First-principles data

Mg4TeSe3 (space group Pm-3m), -2% biaxial strain in the (111) plane / PBEsol+D3(BJ)-ATM / wavenumber of the lowest-lying optical phonon at the Brillouin zone centre (negative if imaginary) 48.19 cm⁻¹
triclinic CuGeF<sub>6</sub> (space group No. 2), -1.5% (001) biaxial strain / GW (G0W0@HSE06) / calculated energy band gap 8.59 eV